- Sn<sub>6</sub>Ru<sub>5</sub>Co (space group #12), (001) in-plane biaxial strain of -1.2%: r²SCAN (remark: doubtful) strain-induced change in total energy 3.670 meV atom⁻¹, direction-averaged in-plane stress σ<sub>ip</sub> (positive for tension) -2.498 GPa
- ZnSnEu<sub>3</sub>Te<sub>5</sub> (space group #160), (0001) in-plane biaxial strain of +3%: MACE-MPA-0 (machine-learned potential) strain-induced change in total energy 9.927 meV atom⁻¹, direction-averaged in-plane stress σ<sub>ip</sub> (positive for tension) 1.589 GPa